First-principles data

HSE06 predicts that N on O's site in theta-Al2O3 (C2/m) (charge 0, spin 1/2, on the O site with 3 Al at a mean 1.79 Å, about Cs symmetry, nucleus: O with 4 Al at 1.79 to 2.00 Å, 2.86 Å from the atom with the most spin, mean of 2 alike) has a ¹⁷O A-tensor eigenvalue of smallest magnitude of 0.39 MHz, a ¹⁷O principal hyperfine coupling constant (middle by magnitude) of 0.43 MHz, a ¹⁷O A-tensor eigenvalue of largest magnitude of -3.39 MHz and a core correction A_1c to the ¹⁷O Fermi-contact hyperfine coupling of 0.70 MHz.
HSE06 gives the Al_Hf-F_O associate in m-HfO2 (charge +1, spin 1/2, on the O site with 3 Hf at a mean 2.08 Å, about C1 symmetry, nucleus: O with 1 Al at 1.94 Å and 3 Hf at 2.23 to 2.67 Å, 2.4 Å from the atom with the most spin) (remark: a lower, rearranged state exists) a ¹⁷O A-tensor eigenvalue of smallest magnitude of -2.54 MHz, a ¹⁷O principal hyperfine coupling constant (middle by magnitude) of -2.63 MHz, a ¹⁷O A-tensor eigenvalue of largest magnitude of -89.2 MHz and a core correction A_1c to the ¹⁷O Fermi-contact hyperfine coupling of 24.6 MHz.
HSE06 gives Si_i in low quartz (SiO2) (charge +3, spin 1/2, about C1 symmetry, nucleus: O with 2 Si at 1.58 to 1.67 Å, 1.58 Å from the atom with the most spin) (remark: this charge is never the stable one) a ¹⁷O A-tensor eigenvalue of smallest magnitude of -65.5 MHz, a ¹⁷O principal hyperfine coupling constant (middle by magnitude) of -68.2 MHz, a ¹⁷O A-tensor eigenvalue of largest magnitude of -94.1 MHz and a core correction A_1c to the ¹⁷O Fermi-contact hyperfine coupling of 4.54 MHz.